Simulation summary

* bare monoclinic ZrO2(001) substrate, ordered monolayer of the alcohol C18H38O (R-OH → RO* + H*, R = octadecyl, H* on a surface anion), 3.73 molecules per nm², 1 per cell: rev-vdW-DF2 (remark: not checked against measurements; the surface may rebuild to a lower form) reaction energy per molecule relative to the uncoated surface and gas-phase molecules (negative = favorable) -3.37 eV, SAM formation energy per area vs the unfunctionalized surface and gas-phase precursor (favorable when negative) -12.6 eV/nm²